| Formula | Space group | System | Functional | Remark | Result |
|---|---|---|---|---|---|
| shorted SrMoO3(001)/PbTiO3(001)/SrMoO3(001) MFM stack (tetragonal P4mm ferroelectric, MoO2 electrode termination) | - | monodomain ferroelectric of 17 cation planes with PbO terminations, cubic-perovskite-type SrMoO3 epitaxially strained to it, atomically sharp interfaces | PBEsol on r2SCAN+rVV10 geometries | not checked against measurements; sensitive to the k-mesh; carriers spilled into the film in r2SCAN+rVV10, so barriers and fields reflect a pinned band edge, not the interface | Ez in the film (+z along the out-of-plane polarization) -2.6 MV/cm |
| amorphous SiCN:H dielectric whose H atomic fraction is 21% (represented by Si46N32C26H28) | - | reaction Si-N + NH3 → Si-NH2 + H-N of one molecule with one Si-N bond, at one 1.79 Å bond picked for a low transition state and for a low product, with the attacked Si bonded to 1 H and 3 N, and the leaving N to 3 Si at angles of 89° and 120° to the bond | PBE0-D3(BJ) on r2SCAN+rVV10 geometries | not checked against measurements; the glass is a bond-switching model; this glass's gap and easiest reactions may be those of defects | ΔE(free molecule + empty glass → pre-reaction complex) 0.17 eV |
| aqueous cleavage of the Si-O bond of Si(CH=CH2)(OH)2-OSiH3 (a cluster model of a low-k film or a silane's monolayer) by HF with H3O⁺ | - | reactants plus 3 explicit H2O, preformed etchant complex conc. 1 M, associative mechanism | ωB97M-V/SMD//B3LYP-D4 | this method missed its lab check; the change with temperature is unreliable | maximum Gibbs energy rise from the reactants or any minimum to a later transition state at 80 °C 72.8 kJ/mol; log10 k (Eyring, per bond, k in s⁻¹, 80 °C, 1 M preassociated etchant) 2.1 |
| wurtzite AlN with Be on 6.25% of the cation sites and compensating vacancies on 2.08% of the N sites | - | stress-free, one quasi-random Al45Be3N47 cell, single domain | HSE06 | the same calculation in r2SCAN+rVV10 missed its lab check | piezo coefficient d33 5.7 pm/V; piezo coefficient d31 -2.2 pm/V; piezo coefficient d15 -2.4 pm/V; d33,f (clamped film, along c) 4.34 pm/V |
| clean, unfunctionalized surface of amorphous HfO2 | - | MoCl5 adsorbed on a full inhibitor layer of aniline (bound by aniline → C6H6N* + H*; 1.7 per nm²), supercell area of 1.19 nm² | optB88-vdW//r2SCAN+rVV10 | not checked against measurements; includes a rearrangement of the surface; one patch of a glass that a learned potential made | adsorption energy of the intact molecule, negative when bound -2.48 eV |
| a-InGaZnO4 with OH coverage of 6.9 nm⁻² | - | C atom (in C8H25N4Zr; bonded to 3 H and N; one of 8 alike) of reacted Zr(NMe2)4 (turned into C8H25N4Zr (with H from the slab, on Ga and O)), adsorbed at a surface density of 0.86 × 10¹⁴ per cm² | r2SCAN ΔSCF on r2SCAN+rVV10 geometries | not checked against measurements; one small patch, and a learned potential made the glass; the surface is metastable, as it has a lower form; other products may be lower | C 1s core-level shift relative to C bonded to 3 H and N in gas-phase Zr(NMe2)4 -0.59 eV; C 1s core-level shift in the initial-state approximation, referenced to C with 3 H and one N as bonded neighbors in gaseous Zr[N(CH3)2]4 0.40 eV; final-state (screening) part of the C 1s shift (relative to C bonded to 3 H and N in gaseous Zr(NMe2)4) -0.99 eV |
| Rh | Fm-3m | densely packed, square-faceted A step on the (111) facet, unreconstructed, monatomic step, from vicinal (223), terrace width 10.8 Å | PBEsol | - | step relaxation energy per period (unrelaxed minus relaxed) 68 meV; number of missing neighbors within 3.20 Å per step period, in excess of those of the terraces 2; repeat distance along the step 2.67 Å; step height 2.18 Å |
| diamond cubic Si | Fd-3m | N on Si's site next to Sn on Si's site, in its lowest form at each charge | HSE06 | it may have changed its form | charge transition level ε(0/-1) relative to the VBM at -2% biaxial strain in the (001) plane, most favorable defect orientation 0.732 eV |
| amorphous mixed oxide of indium, gallium and zinc in the atomic proportions 3:1:2 | - | In atom (neighbours O at 2.07, 2.09, 2.09, 2.30 and 2.37 Å; nearest metal Zn at 2.87 Å; 4.83 Å from the defect) at an O vacancy (charge +1; the missing O was bonded to 3 In and 1 Zn; nearest metals Zn at 1.7 Å, In at 2.1 Å, In at 2.4 Å, In at 2.7 Å and In at 3.4 Å) | HSE06 on r2SCAN geometries | a learned potential made the glass; it may ionize in a larger cell; this form is never the stable one in HSE06 | spin-up minus spin-down s-electron count in the atomic PAW sphere 0.005 electrons; np↑ − np↓ within the atomic PAW sphere 0.001 electrons; d-projected spin population within the atomic PAW sphere 0.000 electrons |
| the aqueous equilibrium C2H3O2S⁻ ⇌ C2H2O2S²⁻ + H⁺ | - | ligand, in any protonation state: thioglycolate | ωB97M-V/C-PCM//B3LYP-D4 with no outer waters and a literature proton hydration energy | the same calculation in ωB97M-V/SMD missed its lab check | acid dissociation exponent at 25 °C 16.3 |
| Hf-doped InGaZnO4 (R3m, 11.1% of Ga sites substituted, 1.4×10²¹ cm⁻³) | - | ordered uncharged dopants in a crystal with separate gallium and zinc layers, r2SCAN-optimized lattice of the undoped material, spin-orbit effects ignored | LAK on r2SCAN geometries | not checked against measurements | penetration of the Fermi level into the conduction band 1.271 eV |
| gas-phase ligand exchange Hf(N(CH3)2)4 + BH3 → HfH(N(CH3)2)3 + BH2N(CH3)2 | - | - | transition-state theory with Eckart tunneling on PW6B95-D3(BJ)//ωB97X-D3(BJ) | not checked against measurements; in ωB97M-V at 300 °C it's limited by collisions, so only an upper bound; overstated, as the saddle lies below the reactants; the pair may be trapped as a complex | log10(k∞/cm³ molecule⁻¹ s⁻¹) at 100 °C -9.2; log10(k∞/cm³ molecule⁻¹ s⁻¹) at 200 °C -9.2; log10(k∞/cm³ molecule⁻¹ s⁻¹) at 300 °C -9.1; log10(k∞/cm³ molecule⁻¹ s⁻¹) at 400 °C -9.1 |